Computed values

According to transition-state theory on ωB97M-V//r²SCAN+rVV10, MoO2Cl2 adsorbed on a full inhibitor layer of 1,2,4-triazole (bound by triazole + OH* → C2H2N3* + H2O; 3.4 per nm²) on amorphous SiO₂ with 4.1×10¹⁴ OH/cm² (1.45 nm² cell, gas at 10 Pa) (remark: not checked against measurements; one patch of a glass that a learned potential made; the slab has a lower form; with estimated vibrations) has a base-10 logarithm of the equilibrium fractional coverage of the intact adsorbate at 400 °C, without reactions of -6.3.